DFT results

Within r2SCAN on HSE06 geometries, Te on O's site in bixbyite In2O3 (Ia-3) (charge +1, spin 1/2, about C1 symmetry) (remark: this charge is never the stable one) is found to have a net spin on all the In atoms of 0.13 electrons, a net spin on all the O atoms of 0.53 electrons and a net spin on all the Te atoms of 0.34 electrons.

Within PBEsol on HSE06 geometries, a defect pair of the phosphorus vacancy and selenium substituting for phosphorus in InP (indium phosphide) (q = +1, S = 1/2, approximately C1 symmetry) (remark: this charge is never the stable one) is found to have a net spin on all the In atoms of 0.62 electrons, a net spin on all the P atoms of 0.36 electrons and a net spin on all the Se atoms of 0.02 electrons.